{"formula": "a-In-Zn-O (cation ratio In:Zn = 2:1)", "case": "In atom (bonded to 6 O; to 5 O without the defect; 2.83 Å from the defect) at an O vacancy holding one H (charge +1; as H on metal; the missing O was bonded to 4 In; nearest metals In at 1.9 Å, In at 2.4 Å, In at 2.4 Å, In at 2.8 Å and Zn at 3.5 Å)", "xc": "DFT (r2SCAN)", "remark": "not checked against measurements; a learned potential made the glass; without the cell's charged background, about 0.2 eV higher per unit of positive charge; with the core hole its sign may differ", "initial-state indium 1s core-electron binding energy minus its mean value in the film without defects [eV]": 0.27, "initial-state contribution to the In 1s binding energy shift, referenced to the same atom with no defect present [eV]": 0.30}